First-principles data

PBEsol+D3(BJ) run on Cs2P2SO5 (Imm2, orthorhombic) finished: formation enthalpy = -2.01 eV/atom
r2SCAN run on Cd5MgS4Te2 (P3m1) finished: formation enthalpy = -0.83 eV/atom
RPA@r2SCAN run on LiCaScF6 (P3, trigonal) (remark: doubtful: it includes the strain energy of another functional's geometry) finished: formation enthalpy = -3.89 eV/atom
PET-MAD-S 1.6 (machine-learned potential) run on Ca2MgS3 (P-3m1, trigonal) finished: formation enthalpy = -2.21 eV/atom
LDA run on Sr2Pd2Au2SiGe3 (C2, monoclinic) finished: formation enthalpy = -0.66 eV/atom
PET-OMAD-S (machine-learned potential) run on HgCd4Se4Te (Imm2, orthorhombic) finished: formation enthalpy = -0.45 eV/atom
r2SCAN run on SrAl2Y (Fm-3m) finished: formation enthalpy = -0.21 eV/atom
N12 run on VTaO4 (F222, orthorhombic) (remark: not the ground state) finished: formation enthalpy = -2.50 eV/atom